Computed values

DD-PBE0 gives vacant O site in amorphous In–Ga–Zn oxide (In:Ga:Zn = 3:2:1) (averaged over sites) (remark: a learned potential made the glass; not checked against measurements; some of its traps are shallow in r2SCAN, and may ionise in a larger cell; at some sites another trap is over 1 eV lower) a transition level below conduction band (+2/0, after any downhill hop at each charge) of -0.13 eV.
r²SCAN on r²SCAN+rVV10 geometries predicts that a Hf atom (bonded to 4 Cl, and to 2 N of the surface) of intact adsorbed HfCl4 on bare, unpassivated (10-10) GaN (adsorbed at a surface density of 1.01 × 10¹⁴ per cm²) (remark: less sure, as electrons probably drifted into a level that the hole pulls down) has a Bader charge of Hf (with the core hole, counting its charge) of 2.31 e and an adsorbate's gain of Bader electrons with the core hole (which overstates the charge transfer) of 0.63.